Computed values

compound & symmetry & theory & bulk modulus [GPa] \\
\hline
AgPN2 & I-42d & r2SCAN+rVV10 & 204 \\